First-principles data

Q: What does r2SCAN give for ScTaNb4 (space group P-1)?
A: The volume is 18.8 Å³ per atom.

Q: What does r2SCAN give for PuY₃S₆ (space group P2₁/m)?
A: The volume is 23.6 Å³ per atom.

Task: estimate the r2SCAN result for Mo4InGaC2 (space group P-6m2).
Answer: volume 13.9 Å³ per atom

Task: estimate the r2SCAN result for Mn₂LaAs₂ (space group I4/mmm).
Answer: volume 20.5 Å³ per atom